Calculated properties

Y3NTe3 (space group P21/c) | r2SCAN+rVV10 | r2SCAN-BTE phonon thermal conductivity at 300 K, maximised over all directions 1.69 W/(m K)